According to harmonic transition-state theory on r²SCAN+rVV10//rev-vdW-DF2, the reaction SiH2I2* → SiH2I* + I* on Ru/Si-terminated CsCl-type RuSi(110) precovered with 12.3 F per nm² (0.97 nm² cell) (remark: the same calculation in rev-vdW-DF2 missed its lab check on clean surfaces' barriers; the surface itself rearranges; the layer rearranges into a lower form than its reference; an adsorbed state may be short-lived; it may split as it lands; the layer has a lower arrangement that the search missed; counts from the reactant's rearranged layer; the top may be too high, as its layer is in a higher form than the reactant's; may include a further rebuilding of the surface; only an estimate, as no saddle converged; further bonds break past the saddle) has a log10 of the forward rate constant in s⁻¹ (200 °C) of -3.7, a log10 of the forward rate constant in s⁻¹ (300 °C) of -1.0 and a log10 of the forward rate constant in s⁻¹ (400 °C) of 0.8.
At the HSE06 on r²SCAN geometries level, an In atom (bonded to 6 O; 3.19 Å from the defect) at interstitial H (charge +1; as a hydroxyl; nearest metals Zn at 2.5 Å, Zn at 2.5 Å, Zn at 2.6 Å, In at 2.7 Å and In at 3.2 Å) in amorphous In-Ga-Zn oxide (In:Ga:Zn = 2:1:3) (remark: such values missed their lab check, which had only other elements; a learned potential made the glass; includes a lasting rearrangement of the glass) shows a quadrupole coupling C_Q of ¹¹⁵In of 278 MHz.
At the DFT (r2SCAN) level, an O atom (bonded to 2 In, 1 Ga and 1 Zn; 3.23 Å from the defect) at an O vacancy with one H 3.2 Å away (charge -1; as H on metal; the missing O was bonded to 1 In, 1 Ga and 2 Zn; the metals nearest to the vacant site are Ga at 1.5 Å, In at 1.9 Å, Zn at 2.2 Å, In at 3.0 Å and In at 3.6 Å) in amorphous In-Ga-Zn oxide (In:Ga:Zn = 2:1:2) (remark: such values missed their lab check; a learned potential made the glass; metals trap two of the electrons, and in HSE06 such forms are almost never as stable as charge +1) shows a quadrupole coupling C_Q of ¹⁷O of 3.17 MHz and a field-gradient asymmetry η of 0.77.
At the RPBE//r²SCAN+rVV10 level, the reaction Ca* + TMEDA(g) → Ca(TMEDA)* (TMEDA = tetramethylethylenediamine) at a top Ca atom (originally bonded to 7 F) on CaF$_{2}$(111) (lateral cell area of 1.52 nm²) (remark: not checked against measurements) shows a reaction energy of the ligand's uptake of 0.38 eV.
At the PBEsol on r²SCAN+rVV10 geometries level, a slab model of the orthorhombic Pca21 Hf$_{0.5}$Zr$_{0.5}$O$_{2}$ (111) surface (free-standing, 6 cation layers) (polar axis c, Hf and Zr in alternate planes, with 1 × (OH⁻ added on the positive face and H⁺ added on the negative face), doped with 2 Gd for Hf and 1 O vacancy per 45 Å² cell, dopants in the outermost cation layer at the polarization's positive face) (remark: the same calculation in r2SCAN+rVV10 missed its lab check; includes a lasting rearrangement of the host; the doped film is only metastable with the dopants in the middle) shows a segregation energy from the film's middle (negative if favorable) of -1.065 eV per Gd.
According to RPBE on rescaled r²SCAN geometries, a free-standing [2$\bar{1}$$\bar{1}$0] nanowire (d = 1.15 nm) of Ni$_{2}$Al$_{3}$ (P$\bar{3}$m1) (31 atoms per unit cell, composition Al$_{19}$Ni$_{12}$) has a density of states at the Fermi level of 0.308 states/(eV atom).
At the r²SCAN+rVV10//rev-vdW-DF2 level, the reaction HfH(cyclo[CCHCHCHCH])Cp(NH)* → HfHCp(NH)* + cyclo[CCHCHCHCH]* on Hf/N-terminated HfN(100) (remark: the same calculation in rev-vdW-DF2 missed its lab check; only an estimate, as no saddle converged) shows an activation barrier from the adsorbed reactant of 1.48 eV.
At the RPBE level, palladium silicide (P$\bar{6}$2m) (Fe$_{2}$P-type, uniaxial tension along [0001], other stress components relaxed) (remark: past the first instability in r2SCAN) shows a true tensile stress (at 12.5% tensile strain) of 8.92 GPa, a true tensile stress (at 15% tensile strain) of 10.8 GPa, a true tensile stress (at 17.5% tensile strain) of 12.7 GPa, a true tensile stress (at 20% tensile strain) of 14.5 GPa, a true tensile stress (at 22.5% tensile strain) of 16.0 GPa and a true tensile stress (at 25% tensile strain) of 17.2 GPa.
At the RPBE-D3//r²SCAN+rVV10 level, Hf(NMe2)4 adsorbed on fluorinated wurtzite ZnO(0001), with 5.6 bridging F per nm² (coverage 0.92 per nm², intact) (remark: not checked against measurements; the gap nearly closes, so it's sensitive to the cell and method; the slab has an unscreened polarization field; a bond of the surface opens) shows an adsorption energy (negative if bound) of -3.59 eV.
According to r²SCAN ΔSCF on r²SCAN+rVV10 geometries, a C atom (bonded to 2 H and 2 C) of intact adsorbed Si(nPr)Cl3 on clean W(110) surface (0.88 nm⁻² coverage) (remark: its lab check passed, but had no case like this; at best metastable, as a reacted form is lower) has a core-level C 1s binding energy (from the Fermi level, calibrated to one measured line) of 285.22 eV.
According to r²SCAN+rVV10, the etch step *Al + *NH + HCl(g) + H2O(g) → *Al-Cl + *NH-H + H2O(g) (HCl splitting its H-Cl bond over Al and NH, with H2O as the proton's relay) on AlN(10$\bar{1}$0) facet whose top Al atoms each carry one OH and whose top N atoms each carry one H (periodic slab with a lateral area of 0.93 nm²) (remark: not checked against measurements; a better way to the gas may need less; the surface is metastable, as it has a lower form) has a desorption energy of the gaseous product of 0.52 eV.
At the r²SCAN on HSE06 geometries level, the Ti$_\text{i}$ defect in gallium(III) arsenide (charge +1, spin 3/2, about Td symmetry, nucleus: Ti with 4 Ga at 2.63 Å and 6 As at 2.85 Å, part of the defect and with the most spin) (remark: transition-metal guests' couplings missed their lab check; the orbital term is left out, and may be large; in a test radical the isotropic part was over 25% off the all-electron value) shows an axial ⁴⁷Ti hyperfine coupling b (A∥ = a + 2b) of 0.00 MHz.
At the r²SCAN+rVV10 level, a loss peak (mostly the symmetric B-F stretch of F bonded to B) in the infrared difference spectrum (after less before, reacting groups only, field normal to the surface, 20 cm-1 line width) of the step F* + BF2* → BF3 (earlier: BF3 dissociates at its bond to F) on bare Rh(111) (1.0 nm² cell) (remark: not checked against measurements; the product may have lower forms) shows an infrared intensity lost (per cell, as that of one line of the same height) of 130 km/mol.
At the transition-state theory with Eckart tunneling on PW6B95-D3(BJ)//ωB97X-D3(BJ) level, RhH(PF$_{3}$)$_{3}$ + N$_{2}$O → RhH(O)(PF$_{3}$)$_{3}$ + N$_{2}$ (O transfer, gas phase) (remark: the same calculation in ωB97M-V missed its lab check on rates; needs a change of spin, so may be far slower; a far lower saddle may exist) shows a log10 of the rate constant in cm³ molecule⁻¹ s⁻¹ (100 °C, singlet path, high-pressure limit) of -38.0, a log10 of the rate constant in cm³ molecule⁻¹ s⁻¹ (200 °C, singlet path, high-pressure limit) of -32.8, a log10 of the rate constant in cm³ molecule⁻¹ s⁻¹ (300 °C, singlet path, high-pressure limit) of -29.3 and a log10 of the rate constant in cm³ molecule⁻¹ s⁻¹ (400 °C, singlet path, high-pressure limit) of -26.8.
According to DFT (r2SCAN), boron on the silicon sublattice at a threading edge dislocation with b = 1/3⟨11-20⟩ in silicon carbide (P6$_{3}$mc) (polytype 4H, 1/3⟨11-20⟩(1$\bar{1}$00) slip system, ξ = [0001], minimum-energy core among those found, linear defect density of 1 per 10.1 Å) (remark: not checked against measurements) has a transition level above the bulk valence band (0/-1, at the core) of 1.08 eV and a transition level above the bulk valence band (0/-1, in the bulk) of 0.10 eV.
According to hybrid DFT (HSE06), the Fe$_\text{Ga}$-Li$_\text{i}$ complex in β-gallia (charge +1, spin 5/2, on the Ga site with 6 O at a mean 2.00 Å, about C1 symmetry, nucleus: O with 3 Ga at 1.87 to 2.08 Å and 1 Fe at 2.11 Å, 2.11 Å from the atom with the most spin) has a net p spin on the atom (in its PAW sphere) of 0.062 electrons.